DFT results

When CH3F (P21/c) is calculated with r²SCAN+D3(BJ), the E_f is -0.63 eV/atom.
We ran r2SCAN on hexagonal ScGaO3 (P63/mmc) and found that its E_f is -2.70 eV/atom.
When tetragonal bismuth oxytelluride (I4/mmm) is calculated with SCAN+rVV10, the E_f is -0.87 eV/atom.
When tetragonal ordered Mg0.5Cd0.5Y3Si2 (P4/mmm) is calculated with MS-PBEl (remark: doubtful: it includes the strain energy of another functional's geometry), the E_f is -0.37 eV/atom.
We ran PBEsol on orthorhombic InGa5Sb3As3 (Pmm2) and found that its E_f is -0.16 eV/atom.
We ran LDA on C14H12N2O4 (P-1) (remark: doubtful: it includes the strain energy of another functional's geometry) and found that its E_f is -0.37 eV/atom.
When MnCoPd2 (C2/m) is calculated with PBEsol, the E_f is 0.08 eV/atom.
We ran rVV10 on monoclinic Ge4H8N2S2 (C2/c) and found that its E_f is 0.09 eV/atom.